DFT results

At the CHGNet 0.3.0 (machine-learned potential) level, CuBSSe (space group Cc) shows a V/N of 15.6 Å³/atom.